DFT results

Q: What does DFT (PBEsol) give for Zn₂TaNb₃Ge₄Sb₂ (I4mm, #107)?
A: The density of states within about 0.4 eV of the Fermi level is 0.605 states/eV per atom.

Task: estimate the DFT (PBE) result for AuCu₂Ti (F4̄3m, #216).
Answer: density of states within about 0.2 eV of the Fermi level 0.824 states/eV per atom and mean Fermi velocity 3.228 10⁵ m/s

Task: estimate the DFT (PBE) result for hexagonal MnCoGe (P63/mmc).
Answer: volume 12.3 Å³ per atom

Task: estimate the DFT (PBE) result for ZrTa2N3 (C2/m) (at 10 GPa).
Answer: density of states within about 0.4 eV of the Fermi level 0.375 states/eV per atom

Q: What does DFT (PBEsol) give for Fe₃Co₃Si₂ (R3m, #160) ((0001) biaxial strain, ε = -4.5%) (remark: doubtful)?
A: The density of states within about 0.2 eV of the Fermi level is 0.566 states/eV per atom and the spin polarisation near the Fermi level is -22.92 %.

Q: What does DFT (PBEsol) give for SrMgHfPbO6 (Pmm2) (on the lattice of SrMgHfTiO6)?
A: The mean electron mass is 0.47 electron masses.

Q: What does r²SCAN+D3(BJ)-ATM give for Ga2Al2PAs3 (P-4m2) (-0.5% biaxial strain in the (001) plane)?
A: The hole mass (harmonic mean over directions) is 0.232 m_e.

Task: estimate the HSE06@PBE result for In₃AlN₄ (Cm, #8) ((001) biaxial strain, ε = -0.75%).
Answer: computed smallest direct gap 1.364 eV

Task: estimate the DFT (PBEsol) result for Cs₂SeBr₆ (Fm3̄m, #225) ((001) biaxial strain, ε = -0.5%).
Answer: volume 33.6 Å³ per atom

Task: estimate the MACE-MPA-0+D3(BJ) (machine-learned potential) result for 2H-WSe₂.
Answer: lowest optical phonon at the zone centre (negative if imaginary) 22.46 cm⁻¹

Q: What does DFT (PBEsol) give for Pd₃Au₃Sn₂ (R3̄m, #166)?
A: The density of states within about 0.2 eV of the Fermi level is 0.403 states/eV per atom.

Q: What does optB88-vdW give for Mg₃Cu₅S₇Se (P3m1, #156)?
A: The density of states within about 0.4 eV of the Fermi level is 0.560 states/eV per atom.

Task: estimate the SevenNet-l3i5 (machine-learned potential) result for TiHfCSi (R3m, #160).
Answer: energy of formation -0.83 eV per atom

Task: estimate the rigid-ion Morse (force field) result for Ge₃SiO₈ (Cmmm, #65) ((001) biaxial strain, ε = +1%).
Answer: volume 9.3 Å³ per atom

Task: estimate the PBE+D3(BJ) result for cubic CdSe (F4̄3m, #216).
Answer: shear modulus (Hill average) 13.66 GPa, Young's modulus (Hill average) 37.57 GPa, elastic constant C11 60.27 GPa, elastic constant C12 45.47 GPa and elastic constant C44 20.56 GPa
Experiment gives CdSe (F-43m) a Young's modulus of 53 GPa (film, on GaSb (211)B substrate, nanoindentation). Experiment gives CdSe (P63mc) a shear modulus of 15.3 GPa.

Q: What does DFT-LDA give for CuBSe₂ (P3m1, #156)?
A: The density is 5.792 g/cm³, the mean distance to the nearest neighbour is 2.097 Å, the lattice constant a is 3.552 Å, the lattice constant c is 6.094 Å and the mean distance from the Cu site to its 4 nearest neighbours is 2.291 Å.